Computed values

Compound, Symmetry, System, Functional, Remark, Result
BaPd3Ag2, P6/mmm, -, r²SCAN, -, resistivity rise at 300 K 0.34 % per K; resistivity at 77 K 3.2 μΩ cm; resistivity of 8nm wire along best of three axes at 300 K 37 μΩ cm; current weighted mean free path at 300 K 19 nm; Drude lifetime at 300 K 24 fs; electronic thermal conductivity by Wiedemann Franz at 300 K 50 W/(m K)
triclinic MnTa3(PO4)6, "P1, No. 1", -, r²SCAN+U and HSE06, signs depend on the cell's orientation, piezoelectric stress coefficient (e21) 0.22 C/m²; piezoelectric stress coefficient (e22) -0.15 C/m²; piezoelectric stress coefficient (e23) 0.09 C/m²; piezoelectric stress coefficient (e24) 0.28 C/m²; piezoelectric stress coefficient (e25) -0.06 C/m²; piezoelectric stress coefficient (e26) 0.15 C/m²
MgSnF4, P-1, holes, r²SCAN + SOC, -, highest power factor over relaxation time (300 K) 9.6 ×10¹⁰ W/(m K² s); highest power factor over relaxation time (600 K) 20 ×10¹⁰ W/(m K² s); highest power factor over relaxation time (900 K) 27 ×10¹⁰ W/(m K² s)
trigonal Na2PtC2, "P-3m1, No. 164", hole carriers, HSE06 + SOC, -, "highest power factor over relaxation time (with a coefficient of at least 100 microvolt per K, 300 K) 46 ×10¹⁰ W/(m K² s)"
monoclinic CsTi2Cl7, "P2/c, No. 13", -, r²SCAN+U+rVV10 and HSE06, -, static permittivity 6.4
monoclinic K2LiBO3, "C2, No. 5", temperature: 300 K, r²SCAN, -, frequency below which heat is carried (50%) 55 cm-1; frequency below which heat is carried (90%) 178 cm-1
scheelite DyVO4, -, temperature: 300 K, r²SCAN, -, lattice thermal conductivity 6.7 W/(m K); isotopically pure lattice thermal conductivity 6.7 W/(m K); lattice thermal conductivity in 100 nm grains 4.5 W/(m K); lattice thermal diffusivity 2.6 mm²/s; isochoric heat capacity 2.62 MJ/(m³ K); heat capacity weighted anharmonic linewidth percent of frequency 1.7
trigonal CuNiGaF6, "P-31c, No. 163", temperature: 300 K, r²SCAN+U, -, median speed (heat carriers along the worst direction) 1.2 km/s; median lifetime (heat carriers along the worst direction) 3.1 ps
tetragonal Sr2TaVO6, "I4/m, No. 87", -, r²SCAN+U, -, rms displacement along one axis at 0 K (Sr) 0.041 Å; rms displacement along one axis at 0 K (Ta) 0.026 Å; rms displacement along one axis at 0 K (V) 0.035 Å; rms displacement along one axis at 0 K (O) 0.058 Å
monoclinic AgPS3, "C2/m, No. 12", -, r²SCAN, -, electronic permittivity 5.71; ionic permittivity 2.69; refractive index 2.39; birefringence 0.315; reflectance below the gap 0.168; electronic polarisability 16.2 Å³ per formula unit
monoclinic MgZn2Te3, "Cc, No. 9", -, r²SCAN, -, Frohlich binding (hole) 19 meV; Frohlich binding (electron) 10 meV
Ge4TeSe3, R3m, electrons, HSE06 + SOC, -, highest power factor over relaxation time (300 K) 6.9 ×10¹⁰ W/(m K² s); highest power factor over relaxation time (600 K) 22 ×10¹⁰ W/(m K² s); highest power factor over relaxation time (900 K) 48 ×10¹⁰ W/(m K² s)
Sr2PbO4, Pbam, -, r²SCAN, -, vibrational free energy (50 K) 49 meV/atom; vibrational free energy (100 K) 46 meV/atom; vibrational free energy (200 K) 34 meV/atom; vibrational free energy (298 K) 12 meV/atom; vibrational free energy (600 K) -94 meV/atom; vibrational free energy (1000 K) -292 meV/atom
orthorhombic ScNbIr2Sb2, "Pmn21, No. 31", -, r²SCAN, signs depend on the cell's orientation, second-harmonic coefficient (d31) 36.8 pm/V; second-harmonic coefficient (d32) -35.2 pm/V; second-harmonic coefficient (d33) -30.7 pm/V
orthorhombic HgZnS2, "Pna21, No. 33", -, r²SCAN, -, rms displacement along one axis at 0 K (Hg) 0.045 Å; rms displacement along one axis at 0 K (Zn) 0.049 Å; rms displacement along one axis at 0 K (S) 0.051 Å
monoclinic CaNbF7, "P21/m, No. 11", -, r²SCAN, -, rms displacement along one axis at 0 K (Ca) 0.054 Å; rms displacement along one axis at 0 K (Nb) 0.035 Å; rms displacement along one axis at 0 K (F) 0.065 Å
orthorhombic NiMoO4, "Cmcm, No. 63", temperature: 300 K, r²SCAN+U, -, median free path (heat carriers) 43 nm; median speed (heat carriers) 2.9 km/s; median lifetime (heat carriers) 13 ps
tetragonal CuAl2AsSe2, "I-4m2, No. 119", -, HSE06 + SOC, -, "undoped Seebeck coefficient (a, 900 K) -582 μV/K; undoped Seebeck coefficient (c, 900 K) -330 μV/K"
CaO2, C2/c, electrons, r²SCAN + SOC, -, highest power factor over relaxation time (300 K) 100 ×10¹⁰ W/(m K² s); highest power factor over relaxation time (600 K) 150 ×10¹⁰ W/(m K² s); highest power factor over relaxation time (900 K) 180 ×10¹⁰ W/(m K² s)
arsenopyrite-type FeAsSe, -, -, r²SCAN, -, electronic permittivity 23.0; ionic permittivity 10.4; refractive index 4.80; birefringence 0.062; reflectance below the gap 0.429; electronic polarisability 9.89 Å³ per formula unit
tetragonal C16H24AgKN4O12, "I4/m, No. 87", free carriers (electrons), HSE06 + SOC, "The electrons are so heavy that they may hop rather than move in bands, which the calculation assumes", highest power factor over relaxation time (300 K) 0.057 ×10¹⁰ W/(m K² s); highest power factor over relaxation time (600 K) 0.029 ×10¹⁰ W/(m K² s); highest power factor over relaxation time (900 K) 0.019 ×10¹⁰ W/(m K² s)
FeAl3Si2, Pbcn, -, r²SCAN, -, "rms displacement at 298 K (Fe, a) 0.056 Å; rms displacement at 298 K (Fe, b) 0.056 Å; rms displacement at 298 K (Fe, c) 0.056 Å; rms displacement at 298 K (Al, a) 0.083 Å; rms displacement at 298 K (Al, b) 0.085 Å; rms displacement at 298 K (Al, c) 0.075 Å"
monoclinic CaLaBiFeO6, "Pc, No. 7", temperature: 300 K, r²SCAN+U, -, median free path (heat carriers) 18 nm; median speed (heat carriers) 2.6 km/s; median lifetime (heat carriers) 5.1 ps
triclinic CuC6H8O4·2H2O, "P-1, No. 2", -, r²SCAN+rVV10, -, mean phonon frequency (Cu) 201 cm-1; mean phonon frequency (H) 1676 cm-1; mean phonon frequency (C) 872 cm-1; mean phonon frequency (O) 486 cm-1